Calculations on CrV2MoN4 in P3m1 (P3m1 site ordering, fraction of unlike pairs = 9%) with PBEsol+DMFT yield a largest long-lived d-shell local moment in the paramagnetic state of 0.355 μB, an instantaneous d-shell moment (maximum over sites) of 1.925 μB and a quasiparticle mass enhancement factor m*/mb of 1.321.